Relaxed structures from a DFT study of the gas-phase ligand exchange Sc(Me-amd)Cp2 + Si2H6 → ScHCp2 + CH3NC(CH3)N(CH3)SiH2SiH3; Me-amd: N,N'-dimethylacetamidinate

They can include metastable forms and fragments. Learned potentials proposed many of the starting structures.

An intermediate (14 C, 25 H, 2 N, 1 Sc and 2 Si atoms, singlet), relaxed in ωB97X-D3(BJ):
44
pbc="F F F"
Sc -0.733 -0.84 -0.55
C -0.079 2.104 -1.446
H 0.665 2.179 -2.259
H -0.203 3.109 -1.004
H -1.036 1.837 -1.913
N 0.272 1.102 -0.448
C 1.454 1.207 0.156
C 2.448 2.247 -0.309
H 3.322 2.315 0.346
H 1.965 3.233 -0.337
H 2.791 2.022 -1.332
N 1.713 0.402 1.173
C 3.066 0.305 1.701
H 3.345 1.17 2.33
H 3.818 0.2 0.903
H 3.128 -0.589 2.336
C 0.571 -2.953 -0.622
H 0.617 -3.589 0.263
C 1.481 -1.913 -0.946
H 2.335 -1.608 -0.346
C 1.067 -1.334 -2.166
H 1.55 -0.501 -2.677
C -0.105 -2.009 -2.598
H -0.667 -1.802 -3.509
C -0.397 -3.022 -1.648
H -1.231 -3.722 -1.69
C -3.009 -1.428 -1.321
H -3.134 -2.16 -2.118
C -2.856 -0.032 -1.497
H -2.866 0.492 -2.455
C -2.737 0.561 -0.213
H -2.605 1.62 0
C -2.79 -0.47 0.75
H -2.705 -0.35 1.83
C -2.948 -1.704 0.065
H -3.01 -2.689 0.529
Si -0.564 1.981 2.596
H -0.469 2.334 4.044
H 0.199 3.024 1.849
H -2 2.132 2.236
Si 0.202 -0.212 2.407
H -0.196 -1.21 1.315
H 1.287 -0.681 3.313
H -0.958 -0.755 3.263
